| Formula | Space group | Case | Theory | Remark | Result |
|---|---|---|---|---|---|
| reaction MoBr4* + Si* → MoBr3* + SiBr* on Si-terminated Mo5Si3(110) | - | - | harmonic transition-state theory on optB88-vdW//rev-vdW-DF2 | the same calculation in rev-vdW-DF2 missed its lab check on barriers; only an estimate, as no saddle converged | log10 of the reverse rate coefficient in s⁻¹ per surface site at 300 °C, for unit coverages of the reacting species -3.2 |
| amorphous indium gallium oxide with an atomic In:Ga ratio of 1:2 | - | O atom (bonded to 2 In and 1 Ga at 1.80 to 2.29 Å), pristine, quenched model 6 | HSE06 on r²SCAN geometries | such values missed their lab check; a learned potential made the glass | ¹⁷O QCC (C_Q) -4.47 MHz |
| dissociation of adsorbed Al(acac)(CH3)2 into adsorbed Al(acac)(CH3) and CH3 on Mo(111) | - | acac: acetylacetonate | rev-vdW-DF2 | this method puts whole depositions too far uphill | reaction energy for separately adsorbed reactants and products -0.34 eV |
| IrAl | No. 221 | freestanding 0.43 nm thick membrane with (111) surface orientation, made, 5 atomic layers, Al-terminated on both sides, T = 300 K, transport along [1-21] | PBEsol + non-self-consistent spin-orbit coupling on rescaled r²SCAN geometries | not checked against measurements | ballistic conductance per unit width 3.33 G₀/nm; ballistic conductance per unit cross-sectional area 0.598 ×10¹⁵ S/m²; Sharvin conductance per unit area relative to the bulk value 1.93; conductivity normalised by its bulk value at the same constant τ 0.827 |
| silicon (Si) | - | substitutional Be impurity (Be_Si), charge -1, spin 1/2, about Cs symmetry, nucleus: Si with 4 Si at 2.36 to 2.37 Å, 3.91 Å from the atom with the most spin | HSE06 | probably depends on the cell's size; the isotropic part lacks core polarization | isotropic HFCC of ²⁹Si -6.48 MHz; ²⁹Si dipolar hyperfine coupling T (A∥ = a_iso + 2T) -3.99 MHz |
| chlorinated α-Al2O3 (0001) surface with 5.1 terminal Cl and 5.1 bridging OH per nm² | - | reaction O-H* + SiCl4 → O-SiCl3* + HCl (first ligand exchange), slab area 1.37 nm² per cell | r²SCAN+rVV10 | not checked against measurements | reactant adsorption energy (negative if bound) -0.24 eV; reaction energy after byproduct desorption, relative to the separated reactants 1.91 eV; ΔE_rxn (separated reactants → separated products, best site found) 1.81 eV; energy of reaction with all products still adsorbed, relative to the isolated reactants 1.74 eV; energy required to desorb the gaseous product 0.16 eV |
| YAl3N4 | No. 8 | Sr on the Y site (Sr_Y), ordered alloy | DD-RSH-CAM | a further charge may be stable; this method missed its lab check | maximum stable charge state, q_max 3 e; lower end of the stable charge-state range -1 e |
| OH-terminated amorphous SiO2 (4.1 OH nm⁻²) | - | reaction O-H* + SiI4 → O-SiI3* + HI (first ligand exchange), slab area 1.45 nm² per cell | transition-state theory on HSE06-D3(BJ)//r²SCAN+rVV10 with a ωB97M-V cluster correction | r2SCAN+rVV10 missed its lab check on barriers; one patch of a glass that a learned potential made | log10 of the barrier-crossing rate in s⁻¹ per vacant site from the gas phase at 200 °C and 1 Torr -4.5; log10 of the barrier-crossing rate in s⁻¹ per vacant site from the gas phase at 300 °C and 1 Torr -3.9; log10 of the barrier-crossing rate in s⁻¹ per vacant site from the gas phase at 400 °C and 1 Torr -3.4; log10 of the first-order rate constant in s⁻¹ for barrier crossing from the adsorbed state at 100 °C -7.0; log10 of the first-order rate constant in s⁻¹ for barrier crossing from the adsorbed state at 200 °C -3.0; log10 of the first-order rate constant in s⁻¹ for barrier crossing from the adsorbed state at 300 °C -0.5 |